Simulation summary

At the r²SCAN level, KAgSe (P4/nmm) shows an electron effective mass m* of 0.20 m0.

At the Boltzmann equation in r2SCAN level, LaHoO2Te (P4/nmm) (temperature: 300) shows an orientation-averaged phonon thermal conductivity at 300 K from r²SCAN Boltzmann transport calculations of 5.04 W/m·K, a lowest directional κ_L at 300 K (r2SCAN) of 1.75 W/m·K, a κ_L,max/κ_L,min (r2SCAN, 300 K) of 3.8, a r2SCAN average phonon linewidth-to-frequency ratio at 300 K of 1.8 % and an off-diagonal share of the lattice thermal conductivity at 300 K from r2SCAN Boltzmann transport of 3 %.

At the r2SCAN+D4 level, WMo2Se4S2 (P3m1) shows an electron effective mass m* of 0.80 m0.

According to r²SCAN, Tl2(BH4)Cl (R3m) has a clamped-ion permittivity ε_∞ computed with the r2SCAN functional of 3.87.

According to HSE06, K3NbWO7 (Pnnm) has a calculated band gap of 3.19 eV.

At the r²SCAN level, Li2CeBr4Cl2 (C2/m) shows a formation enthalpy of -1.88 eV/atom.

At the G0W0@r2SCAN (with r2SCAN's spin-orbit coupling added) level, CsTl3I4 (Cmmm) shows a calculated G0W0+SOC direct band gap of 3.50 eV and a calculated difference between the direct and fundamental band gaps (G0W0+SOC) of 0.02 eV.

At the the Wannier-Mott model (on r2SCAN's masses and permittivity) level, Cs2LiInCl6 (Fm-3m) shows a Wannier-Mott exciton binding energy of 0.580 eV and a Wannier-Mott exciton radius of 4.2 Å.